{"formula": "As3 Sb1 Se2 Te4", "sg": "R3m", "xc": "vdW-DF-cx", "remark": "doubtful: it includes the strain energy of another functional's geometry", "E_form [eV per atom]": -0.05}